First-principles data

Compound; Symmetry; Case; Method; Result
Sc7B10S2; P-6m2; spin-orbit: if heavy; phonons alone in r2SCAN, at 300 K; "resistivity due to electron-phonon scattering at 300 K 17.03 μΩ-cm; r2SCAN electron mean free path at 300 K, including any spin-orbit correction 9.7 nm"
Pt₂ScZn; I4/mmm, No. 139; spin-orbit: if heavy; the Boltzmann equation for a metal (on r2SCAN's electron-phonon coupling, with PBEsol's spin-orbit correction); "resistivity due to electron-phonon scattering at 300 K 8.89 μΩ-cm; phonon-limited resistivity at 300 K along the most conductive direction (r2SCAN, with any spin-orbit correction) 4.06 μΩ-cm; resistivity along the most resistive direction divided by that along the least resistive (r²SCAN, any spin-orbit correction included) 5.41; r2SCAN electron mean free path at 300 K, including any spin-orbit correction 15.5 nm; τ_Drude (300 K, r2SCAN, SOC-corrected where applicable) 19.7 fs; r2SCAN square-wire resistivity ρ (w = 8 nm, T = 300 K, any SOC correction included) 8.5 μΩ-cm"
CoFe₆V₂; I4/mmm, No. 139; -; phonons alone in PBEsol, with the spins held in order, at 300 K; "resistivity due to electron-phonon scattering at 300 K 22.51 μΩ-cm; phonon-limited electron mean free path at 300 K 10.3 nm"
B₄NSc₂V; R-3m, No. 166; spin-orbit: if heavy; phonons alone in r2SCAN, at 300 K; "resistivity due to electron-phonon scattering at 300 K 14.05 μΩ-cm; r2SCAN electron mean free path at 300 K, including any spin-orbit correction 13.6 nm"